First-principles data

BaAuTeF (P-6m2) by r²SCAN+rVV10 → crystal density 7.69 g/cm3, energy relative to competing phases 103 meV/atom, cohesive energy (E_coh) 4.40 eV atom⁻¹, density of states at the Fermi level 0.01 per eV per atom
Ag2TiSe3 (Cmc2_1) by r²SCAN+rVV10 → heat of formation -0.6 eV atom⁻¹
Na5InSe4 (C2/c) by r2SCAN → volume per atom 28 Å³/atom
CdMn4O5 (I4/m) by r²SCAN+U → magnetization M 0.0 μ_B/atom
CrSiO3 (Pmma) by r²SCAN+U → largest site-resolved magnetic moment 3.01 μB, μ0M 0.00 T, FM stabilisation energy against the most favourable competing order -71.7 meV per magnetic atom
CsRh3Se5 (C2/m) by r²SCAN+rVV10 → energy released on O2 uptake 3.78 eV per molecule, gravimetric O2 uptake in the first step 1.1 %
GdMo2SiC (Cmcm) by r2SCAN → crystal density 7.92 g/cm3, cohesive energy (E_coh) 5.97 eV atom⁻¹, density of states at the Fermi level 0.44 per eV per atom
KBaSb (P63/mmc) by an optimally tuned hybrid (PBE-based) → optimally tuned short-range exact-exchange fraction 25.0 %, Wannier function spread (tuning orbital) 4.38 Å²
L10 VIr (P4/mmm) by r2SCAN → largest site-resolved magnetic moment 0.67 μB, μ0M 0.00 T, absolute spin polarisation at the Fermi level 0.0 %, FM stabilisation energy against the most favourable competing order -15 meV per magnetic atom
Tm2Pd3PtSn2 (R3m) by PBE → volume per atom 19 Å³/atom
HgHf(BO3)2 (R-3) by r²SCANh → volume per atom 11 Å³/atom
YPtSn (I4_1md) by r2SCAN → crystal density 9.39 g/cm3, energy relative to competing phases 197 meV/atom, cohesive energy (E_coh) 5.34 eV atom⁻¹, density of states at the Fermi level 0.61 per eV per atom
BaPbMn2O6 (P6_3/mmc) by PBE → magnetization M 0.0 μ_B/atom
tetragonal WO3 (P4/nmm) by DD-r²SCANH with spin-orbit coupling → minimum direct energy gap less the fundamental gap with the dielectric-dependent hybrid DD-r²SCANH 0.00 eV
KHg3 (Fm-3m), without spin polarization by r2SCAN → volume per atom 30 Å³/atom
FeO2 (I-42d) by r²SCAN+U → largest site-resolved magnetic moment 2.98 μB, μ0M 0.00 T, FM stabilisation energy against the most favourable competing order -148 meV per magnetic atom
OsGa3 (P4_2/mnm) by HSE06 → calculated smallest direct band-gap energy Eg,dir 1.48 eV
YMgGe (P-62m) by r2SCAN → magnetization M 0.3 μ_B/atom
LiTa4C5 (I4/m) by r2SCAN → magnetization M 0.0 μ_B/atom
Na5AlO4 (Pmmn) by PBE → heat of formation -1.8 eV atom⁻¹
GdTe2O5Cl (P4/mmm) by r²SCAN+rVV10 → largest site-resolved magnetic moment 6.91 μB, μ0M 0.00 T, FM stabilisation energy against the most favourable competing order -1 meV per magnetic atom
EuNiGe (Pnma) by r2SCAN → magnetization M 2.3 μ_B/atom
K2PdF4 (P4/mmm) by PBEsol's harmonic phonons, and in part a learned potential's expansion of a structure that it relaxed and DFT didn't → band gap zero-point renormalisation (ZPR) -674 meV, zero-point plus thermal correction to the bandgap at T = 300 K -966 meV, temperature derivative of the energy gap around 300 K -1.752 meV/K
Na3Mn2O4 (C2) by r2SCAN → heat of formation -1.8 eV atom⁻¹